Calculated properties

| crystal | system | functional | remark | V-O internuclear distance across the new bond in the optimized product structure [Å] |
|---|---|---|---|---|
| SiO2(101) surface (α-cristobalite) bearing 4.9 OH/nm² as single silanols | reaction O-V(NMe2)3* + H2O + H2O → O-V(NMe2)2(OH)* + HNMe2 + H2O (co-reactant's ligand exchange; following O-H* + V(NMe2)4 → O-V(NMe2)3* + HNMe2; the grafted V is bonded to one O of the surface), surface supercell of 1.63 nm² | r²SCAN+rVV10 | the reference surface isn't in its lowest form; the reference surface relaxed to a lower form | 1.80 |